Simulation summary

orthorhombic SrCuO2, (0 0 1)-oriented surface, 4.0 Å film; DFT (PBE); electron affinity 3.83 eV